TPSSh predicts that Hg3STe3Zn (R3m, No. 160) has a calculated minimum vertical band gap of 0.483 eV.

PET-OMAD-S (machine-learned potential) predicts that C4MoNb2Zr (R-3m, No. 166) has a C44 of 183.9 GPa, a ν (Hill average) of 0.271, a longitudinal acoustic velocity (polycrystalline average) of 7.709 km/s, an isotropic aggregate VS of 4.320 km/s and a Debye temperature ΘD from the average sound velocity of 640.4 K.

r2SCAN gives Ru3CuAl4 (Cmmm) a near-Fermi-level density of states (DOS, window half-width ≈ 0.2 eV) of 0.265 states/eV per atom.

r2SCAN gives silver indium telluride (AgInTe2) (P-4m2, No. 115) a volumetric mass density of 5.833 g cm⁻³ and a mean NN distance of 2.794 angstrom. Measurements on AgInTe2 (chalcopyrite, I-42d) find a density of 6.12 g/cm³ (X-ray).

PBEsol gives MnSe2Te2Zn3 (Cmm2, No. 35) (remark: not the ground state) a lowest zone-center optical phonon frequency (negative if imaginary) of 52.70 cm⁻¹.

r2SCAN+rVV10 gives CTe2 (R-3c) a calculated band gap Eg of 1.08 eV.

r2SCAN gives AsInSc2Y (P4/mmm, No. 123) a volumetric mass density of 4.558 g cm⁻³, a mean NN distance of 2.750 angstrom, a length of lattice vector a of 5.024 angstrom, a length of lattice vector c of 5.319 angstrom and a mean bond length between the As site and its 6 nearest neighbours of 2.561 angstrom.

HSE06 gives Mg2ZnAs2 (Ibam) (on the lattice of Mg2ZnSb2) (remark: doubtful) a calculated minimum vertical band gap of 0.274 eV.

PBEsol gives CuInSn (F-43m, No. 216) (remark: without LO-TO splitting) an ω_max(Γ) of 151 cm⁻¹.

PBEsol predicts that V5Ru2Fe (I4/mmm) has a calculated band gap Eg of 0.00 eV.

HSE12s predicts that C10H10Cl2CdN6O2 (P-1, No. 2) (at p = 1 GPa) has a calculated minimum vertical band gap of 3.883 eV.

PBEsol gives rock-salt tantalum carbide (Fm-3m, No. 225) (+1.6% (001) biaxial strain) (remark: doubtful) a strain energy per atom of 14.75 meV/atom.